| formula | space group | system | theory | remark | result |
|---|---|---|---|---|---|
| Al2MgTe4 | No. 121 | - | r2SCAN+rVV10 and r2SCAN | - | hole Frohlich coupling 0.733; hole polaron binding 26 meV; hole polaron mass 0.74 m_e; mean longitudinal polar phonon 36 meV |
| CrGaSe3 | No. 36 | at 600 K | r2SCAN+rVV10 | - | frequency below which heat is carried (50%) 47 cm-1; frequency below which heat is carried (90%) 103 cm-1 |
| AlCu2YSr2O7 | No. 46 | - | r2SCAN and HSE06 | - | electronic permittivity 4.00; ionic permittivity 9.73; refractive index 2.00; birefringence 0.203; reflectance below the gap 0.111; electronic polarisability 19.8 Å³ per formula unit |
| ReLi5N4 | No. 59 | at 300 K | r²SCAN | - | frequency below which heat is carried (50%) 63 cm-1; frequency below which heat is carried (90%) 122 cm-1 |
| Sr3Ge2O7 | I4/mmm | at 600 K | r²SCAN | - | frequency below which heat is carried in 100 nm grains (50%) 100 cm-1; frequency below which heat is carried in 100 nm grains (90%) 380 cm-1 |
| MoGaO3 | No. 15 | at 600 K | r2SCAN+U | - | lattice thermal conductivity 6.6 W/(m K); isotopically pure lattice thermal conductivity 6.6 W/(m K); lattice thermal conductivity in 100 nm grains 4.5 W/(m K); lattice thermal diffusivity 2.2 mm²/s; isochoric heat capacity 2.93 MJ/(m³ K); heat capacity weighted anharmonic linewidth percent of frequency 2.5 |
| ZnLi2GeO4 | No. 31 | positive charge carriers (holes) | HSE06+SOC | - | Seebeck coefficient at 300 K (doping 1e+18 per cm³) 714 μV/K; Seebeck coefficient at 300 K (doping 1e+19 per cm³) 516 μV/K; Seebeck coefficient at 300 K (doping 1e+20 per cm³) 324 μV/K; Seebeck coefficient at 300 K (doping 1e+21 per cm³) 158 μV/K |
| Ag2GeTe2S | No. 36 | electrons as charge carriers | r2SCAN+SOC | The undoped crystal's own electrons and holes change the coefficient by 10 μV/K or more up to 10¹⁹ per cm³ at 600 K and up to 10²⁰ at 900 K, and the second set's often at heavier doping and lower temperature too. Those values hang on the gap, and on giving electrons and holes the same relaxation time. r2SCAN usually makes a gap too narrow. HSE06 gives these bands a gap of 0.62 eV | Seebeck coefficient at 900 K (doping 1e+18 per cm³) -61 μV/K; Seebeck coefficient at 900 K (doping 1e+19 per cm³) -106 μV/K; Seebeck coefficient at 900 K (doping 1e+20 per cm³) -197 μV/K; Seebeck coefficient at 900 K (doping 1e+21 per cm³) -99 μV/K |